PBEsol on HSE06 geometries gives Os on Ga's site in wurtzite GaN (P63mc) (charge +3, spin 1, about C3v symmetry, nucleus: Ga with 4 N at 1.92 to 2.08 Å, 3.29 Å from the atom with the most spin, mean of 3 alike) a ⁶⁹Ga quadrupole coupling constant of 40.7 MHz and a spin density integrated over the atom's Voronoi cell of 0.016 electrons.